[HSE06] ClCsIRb(11-20) surface (R3m), film 7.7 angstroms in thickness: theoretical minimum vertical band gap = 4.282 eV